With PBE0-D3(BJ) on r²SCAN+rVV10 geometries, we obtain for the reaction Si-N + H2 → Si-H + H-N of one molecule with one Si-N bond in silicon-rich hydrogenated amorphous silicon nitride (SiN:H) with 13% H (modelled as Si52N56H16) (at one 1.79 Å bond picked for a low transition state, with the attacked Si bonded to 2 N and 2 Si, and the leaving N to 3 Si at angles of 112° and 115° to the bond) (remark: not checked against measurements; the glass is a bond-switching model) a reactant complex energy with respect to the isolated molecule and the empty glass of 0.12 eV.

Calculations on As on Al's site in wurtzite AlN in P63mc (charge +2, no free-carrier scattering, 1e20 defects/cm³) with PBEsol (partly with r²SCAN force constants) + T-matrix and Boltzmann transport (remark: the same calculation in r2SCAN missed its lab check on dopants that give free carriers) yield an average mass-only phonon-defect scattering rate at 2 THz of 0.51 ns⁻¹, an average mass-only phonon-defect scattering rate at 3 THz of 3.6 ns⁻¹, an average mass-only phonon-defect scattering rate at 4 THz of 20 ns⁻¹, an average mass-only phonon-defect scattering rate at 6 THz of 150 ns⁻¹, an average mass-only phonon-defect scattering rate at 8 THz of 60 ns⁻¹ and an average mass-only phonon-defect scattering rate at 12 THz of 51 ns⁻¹.

Calculations on the reaction P(SiH3)3(g) + Cl* → P(SiH3)2* + SiH3Cl(g) (exchange with a surface group; the two bonds swap partners) at a surface Ge atom on (110) face of germanium capped with chlorine atoms (1.36 nm² cell) with ωB97M-V//r²SCAN+rVV10 with a CCSD(T) cluster correction (remark: not checked against measurements; includes the strain of a crowded layer) yield an E_ads of the unreacted molecule (negative = bound) of -0.46 eV, a reaction energy after desorption of the gaseous product, relative to the separated reactants of -0.21 eV and an E_rxn with the gaseous product still adsorbed, relative to the separated reactants of 1.58 eV.

Calculations on F⁻-induced Si–O bond scission in the SiO2 model cluster Si(OH)3-OSi(OSiH3)3 in water (3 further explicit waters, etchant at 1 mol/L, associative path) with PBE0-D3(BJ)/SMD//B3LYP-D4 (remark: this method missed its lab check; the change with temperature is unreliable) yield a log₁₀(k_TST/s⁻¹) per bond (80 °C, [etchant] = 1 M) of 4.2.

With HISS, we obtain for Hf-site P (PHf) in monoclinic HfO2 (net spin 1 μB at charge 0 and 0 μB at charge -1) (remark: one charge is never the lowest (negative U); such values missed their lab check) a lattice relaxation energy in charge state 0, starting from the relaxed structure of charge state -1 of 1.39 eV, a Huang–Rhys factor in charge state 0, starting from the geometry of charge state -1 of 28, an effective phonon energy at charge 0, 0/-1 configuration coordinate of 45 meV, a lattice relaxation energy in charge state -1, starting from the relaxed structure of charge state 0 of 1.52 eV, a Huang–Rhys factor in charge state -1, starting from the geometry of charge state 0 of 30 and an effective phonon energy at charge -1, 0/-1 configuration coordinate of 46 meV.

With scalar-relativistic r²SCAN, we obtain for a pair of neutral C and Al atoms in vacuum (lowest electronic state found, the interaction energy over the bare nuclei's repulsion) (remark: not checked against measurements) a screening function φ(1.3 Å) of 0.00486, a screening function φ(1.4 Å) of 0.00142, a screening function φ(1.5 Å) of -0.000981 and a screening function φ(1.6 Å) of -0.00300.

With rev-vdW-DF2, we obtain for h-BN (monolayer, free-standing), defect: Be_B (remark: depends on the cell's size; a lower bound, as the guest's own compounds aren't counted; not checked against measurements) a B-rich formation energy for charge state q = 0, with beryllium supplied from its hcp metal of 3.23 eV and a N-rich formation energy for charge state q = 0, with beryllium supplied from its hcp metal of 0.68 eV.

Calculations on a short-circuited IrAl/PbTiO3/IrAl (001) heterostructure with Ir-terminated IrAl and with PbTiO3 in the tetragonal P4mm phase (17 cation planes thick, ending in PbO, CsCl-type IrAl strained to fit the film, abrupt single-domain model) with RPBE on r²SCAN+rVV10 geometries (remark: the same calculation in r2SCAN+rVV10 missed its lab check; the electrode is strained by up to 8.3%; sensitive to the k-mesh; includes any change in the interface's bonding) yield an electron barrier with polarization pointing away from the electrode minus that with it pointing toward the electrode of 0.03 eV.

Calculations on an O atom (bonded to 1 In, 1 Ga and 2 Zn; 3.16 Å from the defect) at interstitial H (charge -1; as H on metal; nearest metals Zn at 1.6 Å, Zn at 2.0 Å, In at 2.7 Å, Ga at 2.8 Å and Zn at 3.1 Å) in amorphous InGaZnO4 (cooled at 270 K/ps) with r²SCAN (remark: such values missed their lab check; a learned potential made the glass; usually not the lowest form at this charge; includes a lasting rearrangement of the glass) yield a NQCC C_Q for ¹⁷O of 2.39 MHz and an EFG tensor asymmetry of 0.85.

With r²SCAN ΔSCF on r²SCAN+rVV10 geometries, we obtain for a Cl atom (bonded to Si of the surface) of reacted BCl3 (split into BCl2HO (with OH from the slab, with no bond to the surface) and Cl (on Si)) on OH/H-terminated Si(100)-(2×1) (one of each per dimer, all OH on the same side of the dimer row) (coverage 0.85 per nm²) (remark: not checked against measurements; other products may be lower) a Cl 2p3/2 BE shift (reference: Cl attached to B in BCl3 vapor) of -3.26 eV, a Cl 2p3/2 binding-energy shift excluding final-state relaxation, relative to Cl bound to B in gaseous BCl3 of -0.96 eV and a final-state relaxation contribution to the Cl 2p3/2 chemical shift from chlorine bonded to boron in the free BCl3 molecule of -2.30 eV.

With scalar-relativistic LDA, we obtain for a pair of neutral Ca and Zn atoms in vacuum (lowest electronic state found, head-on collision, by centre-of-mass energy) (remark: not checked against measurements) a r_min at 1 eV of 2.345 Å, a r_min at 3 eV of 1.975 Å, a r_min at 10 eV of 1.562 Å, a r_min at 30 eV of 1.253 Å, a r_min at 100 eV of 0.962 Å and a r_min at 300 eV of 0.719 Å.

Calculations on the gas-phase reaction InMeF2 → InMeF + F with a collision-limit estimate on CCSD(T)//PBE0-D3(BJ) (remark: not checked against measurements) yield a log₁₀ of the upper-bound high-pressure-limit rate coefficient in s⁻¹ at 200 °C of -33.3, a log₁₀ of the upper-bound high-pressure-limit rate coefficient in s⁻¹ at 300 °C of -24.4 and a log₁₀ of the upper-bound high-pressure-limit rate coefficient in s⁻¹ at 400 °C of -18.1.